DFT results

* Pt₂HfO₆ (#162), temperature: 300: Boltzmann equation in PET-MAD, on a structure that the potential relaxed and DFT didn't mean lattice thermal conductivity κL at 300 K (BTE, machine learning potential) 28.66 W/m-K, largest eigenvalue of the κl tensor at 300 K (MLIP + BTE) 32.38 W/m-K, lattice thermal conductivity along the least conductive direction at 300 K (BTE, machine-learned potential) 21.22 W/m-K, ratio of maximum to minimum directional lattice thermal conductivity at 300 K from the Boltzmann transport equation with a machine learning interatomic potential 1.53, mean lattice contribution to the thermal conductivity at 300 K with all elements monoisotopic (Boltzmann equation, machine-learnt potential) 28.90 W/m-K, average phonon broadening relative to mode frequency at 300 K from the BTE with a machine-learning force field 0.60 %
* NaGaSnP₂ (#186), temperature: 300: Boltzmann equation in PET-MAD, on a structure that the potential relaxed and DFT didn't mean lattice thermal conductivity κL at 300 K (BTE, machine learning potential) 5.94 W/m-K, largest eigenvalue of the κl tensor at 300 K (MLIP + BTE) 8.15 W/m-K, lattice thermal conductivity along the least conductive direction at 300 K (BTE, machine-learned potential) 1.53 W/m-K, ratio of maximum to minimum directional lattice thermal conductivity at 300 K from the Boltzmann transport equation with a machine learning interatomic potential 5.32, mean lattice contribution to the thermal conductivity at 300 K with all elements monoisotopic (Boltzmann equation, machine-learnt potential) 6.20 W/m-K, average phonon broadening relative to mode frequency at 300 K from the BTE with a machine-learning force field 1.75 %
* Ba₃Zn₃V₂WO₁₄ (#150), temperature: 300: Boltzmann equation in PET-MAD, on a structure that the potential relaxed and DFT didn't mean lattice thermal conductivity κL at 300 K (BTE, machine learning potential) 1.22 W/m-K, largest eigenvalue of the κl tensor at 300 K (MLIP + BTE) 1.75 W/m-K, lattice thermal conductivity along the least conductive direction at 300 K (BTE, machine-learned potential) 0.96 W/m-K, ratio of maximum to minimum directional lattice thermal conductivity at 300 K from the Boltzmann transport equation with a machine learning interatomic potential 1.83, mean lattice contribution to the thermal conductivity at 300 K with all elements monoisotopic (Boltzmann equation, machine-learnt potential) 1.24 W/m-K, average phonon broadening relative to mode frequency at 300 K from the BTE with a machine-learning force field 5.60 %
* HgAs2O6 (P-31m), temperature: 300, grain: 50: Boltzmann equation in PET-MAD, on a structure that the potential relaxed and DFT didn't mean lattice thermal conductivity κL at 300 K (BTE, machine learning potential) 8.20 W/m-K, largest eigenvalue of the κl tensor at 300 K (MLIP + BTE) 10.55 W/m-K, lattice thermal conductivity along the least conductive direction at 300 K (BTE, machine-learned potential) 3.50 W/m-K, ratio of maximum to minimum directional lattice thermal conductivity at 300 K from the Boltzmann transport equation with a machine learning interatomic potential 3.02, mean lattice contribution to the thermal conductivity at 300 K with all elements monoisotopic (Boltzmann equation, machine-learnt potential) 8.23 W/m-K, average phonon broadening relative to mode frequency at 300 K from the BTE with a machine-learning force field 1.12 %
* Ba₆PbO₈ (#225), temperature: 300: Boltzmann equation in PET-MAD, on a structure that the potential relaxed and DFT didn't mean lattice thermal conductivity κL at 300 K (BTE, machine learning potential) 1.51 W/m-K, largest eigenvalue of the κl tensor at 300 K (MLIP + BTE) 1.51 W/m-K, lattice thermal conductivity along the least conductive direction at 300 K (BTE, machine-learned potential) 1.51 W/m-K, ratio of maximum to minimum directional lattice thermal conductivity at 300 K from the Boltzmann transport equation with a machine learning interatomic potential 1.00, mean lattice contribution to the thermal conductivity at 300 K with all elements monoisotopic (Boltzmann equation, machine-learnt potential) 1.52 W/m-K, average phonon broadening relative to mode frequency at 300 K from the BTE with a machine-learning force field 7.82 %
* NaCaYZn₃O₆ (#19), temperature: 300: Boltzmann equation in PET-MAD, on a structure that the potential relaxed and DFT didn't mean lattice thermal conductivity κL at 300 K (BTE, machine learning potential) 2.09 W/m-K, mean lattice contribution to the thermal conductivity at 300 K with all elements monoisotopic (Boltzmann equation, machine-learnt potential) 2.10 W/m-K, average phonon broadening relative to mode frequency at 300 K from the BTE with a machine-learning force field 4.04 %, wave-like tunneling fraction of κL at 300 K from the Boltzmann transport equation with a machine learning potential 37.40 %, Γ_4ph/Γ_total of heat-carrying modes (300 K, BTE, ML potential) 10.6 %, phonon MFP at 50% of cumulative κL at 300 K from the Boltzmann transport equation with an MLIP 11.9 nm
* Cs4Hg3Zn3Si2Se12 (C2/c), temperature: 300: Boltzmann equation in PET-MAD, on a structure that the potential relaxed and DFT didn't mean lattice thermal conductivity κL at 300 K (BTE, machine learning potential) 0.33 W/m-K, largest eigenvalue of the κl tensor at 300 K (MLIP + BTE) 0.38 W/m-K, lattice thermal conductivity along the least conductive direction at 300 K (BTE, machine-learned potential) 0.27 W/m-K, ratio of maximum to minimum directional lattice thermal conductivity at 300 K from the Boltzmann transport equation with a machine learning interatomic potential 1.44, mean lattice contribution to the thermal conductivity at 300 K with all elements monoisotopic (Boltzmann equation, machine-learnt potential) 0.34 W/m-K, average phonon broadening relative to mode frequency at 300 K from the BTE with a machine-learning force field 5.39 %
* Be₂GeO₄ (#122), temperature: 300: Boltzmann equation in PET-MAD, on a structure that the potential relaxed and DFT didn't mean lattice thermal conductivity κL at 300 K (BTE, machine learning potential) 51.22 W/m-K, largest eigenvalue of the κl tensor at 300 K (MLIP + BTE) 52.51 W/m-K, lattice thermal conductivity along the least conductive direction at 300 K (BTE, machine-learned potential) 50.58 W/m-K, ratio of maximum to minimum directional lattice thermal conductivity at 300 K from the Boltzmann transport equation with a machine learning interatomic potential 1.04, mean lattice contribution to the thermal conductivity at 300 K with all elements monoisotopic (Boltzmann equation, machine-learnt potential) 55.70 W/m-K, average phonon broadening relative to mode frequency at 300 K from the BTE with a machine-learning force field 0.38 %
* TaNiGa (#216), temperature: 300: Boltzmann equation in PET-MAD, on a structure that the potential relaxed and DFT didn't mean lattice thermal conductivity κL at 300 K (BTE, machine learning potential) 20.35 W/m-K, largest eigenvalue of the κl tensor at 300 K (MLIP + BTE) 20.35 W/m-K, lattice thermal conductivity along the least conductive direction at 300 K (BTE, machine-learned potential) 20.35 W/m-K, ratio of maximum to minimum directional lattice thermal conductivity at 300 K from the Boltzmann transport equation with a machine learning interatomic potential 1.00, mean lattice contribution to the thermal conductivity at 300 K with all elements monoisotopic (Boltzmann equation, machine-learnt potential) 20.58 W/m-K, average phonon broadening relative to mode frequency at 300 K from the BTE with a machine-learning force field 0.60 %
* Cu9Cd3SnSb3S13 (R3), temperature: 300: Boltzmann equation in PET-MAD, on a structure that the potential relaxed and DFT didn't mean lattice thermal conductivity κL at 300 K (BTE, machine learning potential) 0.50 W/m-K, largest eigenvalue of the κl tensor at 300 K (MLIP + BTE) 0.53 W/m-K, lattice thermal conductivity along the least conductive direction at 300 K (BTE, machine-learned potential) 0.48 W/m-K, ratio of maximum to minimum directional lattice thermal conductivity at 300 K from the Boltzmann transport equation with a machine learning interatomic potential 1.11, mean lattice contribution to the thermal conductivity at 300 K with all elements monoisotopic (Boltzmann equation, machine-learnt potential) 0.50 W/m-K, average phonon broadening relative to mode frequency at 300 K from the BTE with a machine-learning force field 6.54 %
* HfSnSe₄ (#91), temperature: 300: Boltzmann equation in PET-MAD, on a structure that the potential relaxed and DFT didn't mean lattice thermal conductivity κL at 300 K (BTE, machine learning potential) 2.30 W/m-K, largest eigenvalue of the κl tensor at 300 K (MLIP + BTE) 2.77 W/m-K, lattice thermal conductivity along the least conductive direction at 300 K (BTE, machine-learned potential) 2.06 W/m-K, ratio of maximum to minimum directional lattice thermal conductivity at 300 K from the Boltzmann transport equation with a machine learning interatomic potential 1.34, mean lattice contribution to the thermal conductivity at 300 K with all elements monoisotopic (Boltzmann equation, machine-learnt potential) 2.31 W/m-K, average phonon broadening relative to mode frequency at 300 K from the BTE with a machine-learning force field 3.10 %
* GaAlTeO₆ (#65), temperature: 300: Boltzmann equation in PET-MAD, on a structure that the potential relaxed and DFT didn't mean lattice thermal conductivity κL at 300 K (BTE, machine learning potential) 23.37 W/m-K, largest eigenvalue of the κl tensor at 300 K (MLIP + BTE) 26.00 W/m-K, lattice thermal conductivity along the least conductive direction at 300 K (BTE, machine-learned potential) 21.24 W/m-K, ratio of maximum to minimum directional lattice thermal conductivity at 300 K from the Boltzmann transport equation with a machine learning interatomic potential 1.22, mean lattice contribution to the thermal conductivity at 300 K with all elements monoisotopic (Boltzmann equation, machine-learnt potential) 23.85 W/m-K, average phonon broadening relative to mode frequency at 300 K from the BTE with a machine-learning force field 0.90 %